amorphous sp²-bonded BN, reaction B-N + H2S → B-SH + H-N of one molecule with one B-N bond, at one 1.42 Å bond picked as typical, with the attacked B bonded to 3 N, and the leaving N to 3 B at angles of 102° and 115° to the bond, with the molecule beside it, before it reacts
functional: r2SCAN+rVV10
remark: the glass is a bond-switching model
Bader charge of the attacked B: 2.28 e
Bader charge of the leaving N: -2.28 e
Bader charge of the molecule's S: 0.02 e
Bader charge of the transferred H: 0.01 e